Computed values

## LiFeAs (P4/nmm), (001) surface
DFT (r2SCAN) results
work function Φ: 2.92 eV

## trigonal NiBTe3 (P-31c)
r2SCAN+rVV10 results
density: 6.91 g/cm3
decomposition energy ΔEd (compound minus competing phases): 70 meV/atom
cohesive energy Ec: 3.82 eV/atom
total DOS at the Fermi energy: 0.29 per eV per atom